Simulation summary

Calculations on a surface Ru atom (bonded to 9 Ru, and to C and Hf of the adsorbate; 0.1 Å above the adsorbate-free surface's top heavy atom; one of 2 alike) beside intact adsorbed HfCp2Me2 on clean Ru(0001) (coverage 0.99 × 10¹⁴ cm⁻²) with r²SCAN+rVV10 (remark: partly dissociated, with a bond stretched by over 18%) yield a shortest bond length Ru-Ru of 2.64 Å, a longest bond length Ru-Ru of 2.85 Å, a bond length Ru-C (to the adsorbate) of 2.16 Å and a bond length Ru-Hf (to the adsorbate) of 2.60 Å.